diamond cubic Si [Fd-3m], C on Si's site next to interstitial Cr, charge 0, spin 2, about Cs symmetry, nucleus: Si with 1 C at 1.94 Å, 3 Si at 2.33 to 2.48 Å and 1 Cr at 2.56 Å, 2.56 Å from the atom with the most spin, mean of 2 alike by r²SCAN on HSE06 geometries (remark: the isotropic part lacks core polarization) => ²⁹Si isotropic hyperfine coupling constant 5.52 MHz, ²⁹Si anisotropic hyperfine parameter b (with A∥ = a + 2b) -0.88 MHz
4H-silicon carbide, defect pair of substitutional F on the C site and substitutional P on the Si site (FC–PSi), 4H polytype, charge +1, spin 1/2, on the hexagonal site of Si and the quasi-cubic site of C, about C1 symmetry, nucleus: Si with 4 C at 1.88 to 1.91 Å, 3.09 Å from the atom with the most spin by r²SCAN on HSE06 geometries (remark: the isotropic part lacks core polarization) => ²⁹Si isotropic hyperfine coupling constant -21.9 MHz, ²⁹Si anisotropic hyperfine parameter b (with A∥ = a + 2b) -2.24 MHz